[SCAN0] cubic ZrV2O7 (space group Pa-3, no. 205): calculated maximum gap around the Fermi energy = 5.048 eV, calculated HOMO-LUMO energy gap ΔEHL = 5.048 eV [experiment: optical gap 2.05 eV (ceramic, 298 K, UV-vis absorption)]